{"formula": "CaNiP2", "sg": "I-4m2, tetragonal", "xc": "r2SCAN meta-GGA", "mean Bader basin volume (Ca) [Å³]": 12.2, "mean Bader basin volume (Ni) [Å³]": 13.3, "mean Bader basin volume (P) [Å³]": 21.2}
{"formula": "Y4BiSb2Se", "sg": "P2/m, monoclinic", "xc": "r2SCAN+rVV10", "mean Bader basin volume (Y) [Å³]": 16.9, "mean Bader basin volume (Bi) [Å³]": 42.5, "mean Bader basin volume (Sb) [Å³]": 41.6, "mean Bader basin volume (Se) [Å³]": 35.3}
{"formula": "ThMgZn4", "sg": "P6/mmm, hexagonal", "xc": "r2SCAN meta-GGA", "mean Bader basin volume (Th) [Å³]": 25.3, "mean Bader basin volume (Mg) [Å³]": 6.2, "mean Bader basin volume (Zn) [Å³]": 20.6}
{"formula": "C15H18ClNO", "sg": "P-1, triclinic", "xc": "r2SCAN+rVV10", "mean Bader basin volume (C) [Å³]": 9.4, "mean Bader basin volume (H) [Å³]": 6.8, "mean Bader basin volume (O) [Å³]": 12.3, "mean Bader basin volume (N) [Å³]": 10.3, "mean Bader basin volume (Cl) [Å³]": 29.6}
{"formula": "YZnInTe3", "sg": "Cmcm, orthorhombic", "xc": "r2SCAN+rVV10", "mean Bader basin volume (Y) [Å³]": 16.2, "mean Bader basin volume (Zn) [Å³]": 16.0, "mean Bader basin volume (In) [Å³]": 29.1, "mean Bader basin volume (Te) [Å³]": 41.2}
{"formula": "YSc2N", "sg": "R-3m, rhombohedral", "xc": "r2SCAN meta-GGA", "mean Bader basin volume (Y) [Å³]": 33.4, "mean Bader basin volume (Sc) [Å³]": 14.8, "mean Bader basin volume (N) [Å³]": 15.8}
{"formula": "SrMnN2", "sg": "Cmce, orthorhombic", "xc": "r2SCAN meta-GGA", "mean Bader basin volume (Sr) [Å³]": 17.3, "mean Bader basin volume (Mn) [Å³]": 9.5, "mean Bader basin volume (N) [Å³]": 15.2}
{"formula": "Hf3O", "sg": "R32, rhombohedral", "xc": "r2SCAN meta-GGA", "mean Bader basin volume (Hf) [Å³]": 19.6, "mean Bader basin volume (O) [Å³]": 9.8}